## reduced-density amorphous InGaZnO4 (ρ = 5.53 g cm⁻³), O atom (bonded to 3 Ga; 3.31 Å from the defect) at an O vacancy holding two H (charge 0; as two H on metals; the missing O was bonded to 1 Ga and 2 Zn; nearest metals Zn at 1.7 Å, Ga at 2.2 Å, Zn at 2.6 Å, Zn at 3.3 Å and Ga at 3.7 Å)
LAK on r2SCAN geometries results
remark: such values missed their lab check; a learned potential made the glass; includes a lasting rearrangement of the glass
¹⁷O quadrupolar coupling constant C_Q: 4.54 MHz

## freestanding ZrO2 membrane with (-111) faces and 6 cation layers, derived from the monoclinic P21/c polymorph, with 2 H2O taken up on each face per 44 Å² cell
r2SCAN+rVV10 results
remark: not checked against measurements
effective coordination number (ECN) in cation layer 1 from the surface, top and bottom averaged: 6.5
effective coordination number (ECN) in cation layer 2 from the surface, top and bottom averaged: 6.7
effective coordination number (ECN) in cation layer 3 from the surface, top and bottom averaged: 6.7